Calculated properties

NbCrMo in Imma by LDA => density of states within about 0.4 eV of the Fermi energy 1.143 states/eV per atom, enthalpy of mixing ΔH_mix from the Fd-3m end members NbCr2 and NbMo2 32.10 meV atom⁻¹
Cs2NaCdF6 in Fm-3m, +3.6% biaxial strain in the (001) plane by PET-MAD-S 1.6 (machine-learned potential) => V/N 18 A^3/atom
Pd2AgSn2 in P3m1 by PET-OMat-S (machine-learned potential) => elastic tensor component C44 22.58 GPa, polycrystalline Poisson's ratio ν (Hill average) 0.377, longitudinal wave velocity of the polycrystalline aggregate 3.768 km/s, transverse elastic wave velocity in the polycrystal 1.673 km/s, ΘD (elastic) 206.6 K
Pb2NiF6 in P-3 by HSE => electron effective mass m* 1.37 m₀
Ta2Ge3 in I4/mmm by GGA-PBEsol => density of states within about 0.2 eV of the Fermi energy 0.444 states/eV per atom, direction-averaged ωp 4.464 eV, ab-plane unscreened plasma frequency 3.713 eV, Drude ħω_p (c-axis component) 5.676 eV, bulk resistivity × MFP, directional mean 14.64 10⁻¹⁶ Ω m², (ρλ)_ab 19.45 10⁻¹⁶ Ω m²
YTaAl4 in F-43m by GGA-PBEsol => theoretical electronic band gap 0.0 eV
TaNbAl6 in P4/mmm by WC+SOC => theoretical electronic band gap 0.0 eV
HfCu4Al in F-43m by MACE-MPA-0 (machine-learned potential) => V/N 14 A^3/atom